- AlN in P63mc, cleavage along a (10-10) plane doped with Y at Al sites, wurtzite phase, Y areal density 1.62 nm⁻², i.e. 1 per 4 in-plane primitive cells, no net charge, cleavage between atomic layers separated by 1.79 Å, mixed Al/N termination on each side: r²SCAN (remark: not checked against measurements; may depend on the slab's thickness) change in relaxed ideal work of fracture per Y atom (energy at the new surface minus that in the bulk, negative if embrittling) -2.23 eV, relative change in relaxed work of separation with respect to the pure crystal -11.9 %, relaxed work of separation W_sep (both surfaces combined) 4.27 J m⁻²